DFT results

r2SCAN predicts that Ce2Rh3Be (space group R-3m, rhombohedral) has a Bader volume averaged over Ce sites of 18.2 Å3, a Bader volume averaged over Rh sites of 20.4 Å3 and a Bader volume averaged over Be sites of 3.7 Å3.

r²SCAN+rVV10 predicts that NiBi3 (space group Pnma, orthorhombic) has an optical dielectric constant (real part, 633 nm) of -0.34 and an imaginary permittivity ε″ at 633 nm of 25.

r2SCAN gives Zr4PdCu3 (space group Pmm2, orthorhombic) a V/N of 18 Å³ per atom.

r²SCAN+rVV10 gives La8As3NTe4 (space group R-3m, rhombohedral) an optical reflectivity R at 450 nm of 27 %, an optical reflectivity R at 550 nm of 28 %, an optical reflectivity R at 633 nm of 22 % and an optical reflectivity R at 650 nm of 21 %.

r2SCAN gives YCu2F8 (space group I422, tetragonal) a closest Cu–F contact distance of 1.82 Å and a closest Y–F contact distance of 2.27 Å.

r2SCAN predicts that Rb2NaAsO4 (space group P21/m, monoclinic) has a calculated band gap of 4.4 eV.

r2SCAN gives CuScSe2 (space group P3m1, trigonal) an electron effective mass of 0.85 m₀.

r²SCAN+rVV10 predicts that ordered Rb0.5K0.5EuBi (space group P4mm, tetragonal) has an energy above the convex hull of 42 meV/atom, a cohesive energy (E_coh) of 2.74 eV/atom, a mass density of 5.35 g/cm³ and a ΔHf (incl. SOC) of -0.787 eV/atom.

HSE06 gives Ag3IrCl8 (space group C222, orthorhombic) a magnitude of the largest Ag magnetic moment within atomic spheres of 0.35 Bohr magnetons and a magnitude of the largest Cl magnetic moment within atomic spheres of 0.16 Bohr magnetons.

r²SCAN + SOC gives C14H8O3 (space group P21212) a spin splitting of the valence band of 0.00 meV and a conduction-band spin splitting of 0.00 meV.

r²SCAN+rVV10 predicts that ordered USe1.5S0.5 (space group C2/m, monoclinic) has a max. atomic-sphere spin moment ms of 1.99 Bohr magnetons.

r2SCAN gives Sc5Co2Ni (space group I4/mcm) a ρ × λ (worst axis) of 31.5 ×10⁻¹⁶ Ω m² and a degree of spin polarization of the current of 2 %.